First-principles data

When ordered Na0.2Li0.8H (I4/m) is calculated with DFT-HSE06, the theoretical band gap E_g is 4.34 eV.